Computed values

AgAsGeSe (0001) [R3m, rhombohedral] by BEEF-vdW, on RPBE's structures (remark: relaxed again to a volume 8% larger than its try's) → E_ads of HCOO (BEEF-vdW) -0.49 eV
In2Ga4O9 [P-3c1] by r2SCAN → ε∞ (r2SCAN) 4.20